Computed values

Formula, Symmetry, System, Method, Result
monoclinic Zr6Sc3K2O6N6, Cm, (001) slab, the study of adsorption in HSE06 (starting from r2SCAN's structures), adsorption energy E_ads of H2O calculated with the HSE06 hybrid functional -0.88 eV
palmierite-type barium orthovanadate, -, (0001) slab, the study of adsorption in HSE06 (starting from r2SCAN's structures), adsorption energy E_ads of H2O calculated with the HSE06 hybrid functional -0.69 eV
triclinic HgMn3O7 (mercury manganese oxide), P-1, (001) slab, the study of adsorption in HSE06 (starting from r2SCAN's structures), adsorption energy E_ads of H2O calculated with the HSE06 hybrid functional -0.87 eV; adsorption energy E_ads of NH3 calculated with the HSE06 hybrid functional -1.37 eV; H2O adsorption energy minus NH3 adsorption energy with the HSE06 hybrid functional 0.50 eV
rutile-type palladium(II) fluoride, -, "(101) slab, slab: large", the study of adsorption in HSE06 (starting from r2SCAN's structures), adsorption energy E_ads of H2O calculated with the HSE06 hybrid functional -0.94 eV
SrMo2O7, P-1, (001) surface, the study of adsorption in HSE06 (starting from r2SCAN's structures), adsorption energy E_ads of H2O calculated with the HSE06 hybrid functional -0.85 eV; adsorption energy E_ads of NH3 calculated with the HSE06 hybrid functional -1.18 eV; H2O adsorption energy minus NH3 adsorption energy with the HSE06 hybrid functional 0.34 eV
monoclinic Zn2BeTe3 (zinc beryllium telluride), Cc, "(010) slab, slab: large", the study of adsorption in HSE06 (starting from r2SCAN+rVV10's structures), adsorption energy E_ads of H2O calculated with the HSE06 hybrid functional -0.99 eV
monoclinic niobium pentoxide, C2/c, (101) slab, the study of adsorption in HSE06 (starting from r2SCAN's structures), adsorption energy E_ads of H2O calculated with the HSE06 hybrid functional -0.85 eV; adsorption energy E_ads of NH3 calculated with the HSE06 hybrid functional -1.14 eV; H2O adsorption energy minus NH3 adsorption energy with the HSE06 hybrid functional 0.29 eV